DFT results

Crystal  Symmetry  System  Method  Result
CoTeBr  C2/m, #12  -  r2SCAN+rVV10  heat of formation -0.3 eV/atom
FeCoMgO4  Imma, #74  -  HSE06  atomic volume 10 Å³ per atom
Os4HfGd  F-43m, #216  -  r²SCAN  calculated bandgap energy 0.0 eV
NiAc2O4  I4/mmm, #139  transition: Néel  r2SCAN+U fit to orders, mean field  mean-field T_N from exchange constants fitted to magnetic orderings 451 K